Within r²SCAN+rVV10, the band of the Si-O stretch of O bonded to Hf and Si (mixed with the Si-O stretch of OH bonded to Si; the higher in wavenumber of 2 such; one mode per cell) at the reacting site after the step O-H* + O-Hf(C5H5)(NMe2)2* → (O)2Hf(C5H5)(NMe2)* + HNMe2 (earlier: HfCp(NMe2)3 binds at O-H and loses NMe2 as HNMe2) on amorphous SiO2 with 4.1 OH per nm² (1.5 nm² cell) (remark: not checked against measurements; one small patch, and a learned potential made the glass; the product may have lower forms) is found to have a per-cell infrared absorption intensity for light polarized normal to the surface of 440 km/mol.